Calculated properties

Within r²SCAN+rVV10, germanium-tellurium-sulfur glass (25 at.% Ge, 27 at.% Te and 48 at.% S) (remark: a learned potential made the glass) is found to have a harmonic specific heat at 100 K of 0.218 J/g·K, a harmonic specific heat at 150 K of 0.271 J/g·K, a harmonic specific heat at 200 K of 0.302 J/g·K, a harmonic specific heat at 250 K of 0.322 J/g·K, a harmonic specific heat at 300 K of 0.334 J/g·K and a harmonic specific heat at 400 K of 0.347 J/g·K. Within r²SCAN+rVV10, La-Hf-Zr-Si-O glass (cation ratio La:Hf:Zr:Si = 53:23:17:7) (remark: a learned potential made the glass) is found to have a harmonic specific heat at 100 K of 0.157 J/g·K, a harmonic specific heat at 150 K of 0.227 J/g·K, a harmonic specific heat at 200 K of 0.277 J/g·K, a harmonic specific heat at 250 K of 0.313 J/g·K, a harmonic specific heat at 300 K of 0.339 J/g·K and a harmonic specific heat at 400 K of 0.370 J/g·K. Si-Ti-Sr-O glass (cation ratio Si:Ti:Sr = 66:25:9) was studied in r²SCAN+rVV10 (remark: a learned potential made the glass), where its harmonic specific heat at 500 K equals 0.857 J/g·K and its harmonic specific heat at 600 K equals 0.906 J/g·K. Within r²SCAN+rVV10, Si₃₀.₉B₆.₈O₄₃N₁₉.₃ glass (remark: a learned potential made the glass) is found to have a harmonic specific heat at 100 K of 0.230 J/g·K, a harmonic specific heat at 150 K of 0.383 J/g·K, a harmonic specific heat at 200 K of 0.519 J/g·K, a harmonic specific heat at 250 K of 0.637 J/g·K, a harmonic specific heat at 300 K of 0.738 J/g·K and a harmonic specific heat at 400 K of 0.893 J/g·K.